r²SCAN+rVV10 predicts that a free-standing Hf0.5Zr0.5O2 slab (parent phase: monoclinic P21/c, orientation: (001), cation layers: 8) (alternating Hf and Zr planes, in-plane lattice parameters relaxed, as-cut areas used, clean surfaces) (remark: not checked against measurements) has an average bond length of 2-fold coordinated O at the surface with the lower vacuum level of 2.01 Å, a Bader charge averaged over O sites bound to 2 cations on the face of lower vacuum level of -1.26 e, an average bond length of 3-fold coordinated O at the surface with the lower vacuum level of 2.07 Å, a Bader charge averaged over O sites bound to 3 cations on the face of lower vacuum level of -1.30 e, an average bond length of 4-fold coordinated O at the surface with the lower vacuum level of 2.23 Å and a Bader charge averaged over O sites bound to 4 cations on the face of lower vacuum level of -1.37 e.
r²SCAN+rVV10 predicts that a free-standing (010) slab of nonpolar orthorhombic (Pbcn) HfO2 with 2 cation layers (clean slab, indexed to a 4.9 × 5.7 × 5.2 Å bulk cell) (remark: not checked against measurements) has a mean bond length of surface oxygen with 2 cation neighbours of 2.01 Å, an average Bader charge of 2-fold coordinated surface O of -1.27 e, a mean bond length of surface oxygen with 3 cation neighbours of 2.11 Å and an average Bader charge of 3-fold coordinated surface O of -1.31 e.
r²SCAN+rVV10 predicts that a free-standing (001) film of 6 cation layers cut from monoclinic (P21/c) ZrO2 (in-plane lattice relaxed, with areas as cut, bare) (remark: not checked against measurements; the film left that phase as it relaxed, and what it became depends on the search) has a mean bond length of surface oxygen with 2 cation neighbours of 1.99 Å, an average Bader charge of 2-fold coordinated surface O of -1.24 e, a mean bond length of surface oxygen with 4 cation neighbours of 2.23 Å and an average Bader charge of 4-fold coordinated surface O of -1.38 e.